LAK on r²SCAN geometries gives a Ga atom (bonded to 5 O; 2.90 Å from the defect) at an O vacancy holding two H (charge +2; as one H on metal and a hydroxyl; the missing O was bonded to 3 Ga; nearest metals Ga at 1.6 Å, Ga at 2.6 Å, Ga at 3.0 Å, Ga at 3.3 Å and Ga at 3.3 Å) in amorphous gallium-zinc oxide (5:1 Ga:Zn) (remark: such values missed their lab check; a learned potential made the glass) a ⁷¹Ga QCC (C_Q) of -17.4 MHz. DFT-r2SCAN gives a Ga atom (bonded to 5 O at 1.84 to 2.18 Å) in amorphous indium-gallium oxide (1:5 In:Ga) (defect-free quenched configuration #8) (remark: such values missed their lab check; a learned potential made the glass; the sign means little, as η is near 1) a ⁷¹Ga QCC (C_Q) of -17.0 MHz and an electric field gradient asymmetry parameter of 0.99. HSE06 on r²SCAN geometries gives a Ga atom (bonded to 4 O at 1.85 to 1.93 Å) in amorphous gallium-zinc oxide (2:1 Ga:Zn) (defect-free quenched configuration #4) (remark: such values missed their lab check; a learned potential made the glass) a ⁷¹Ga QCC (C_Q) of 14.0 MHz.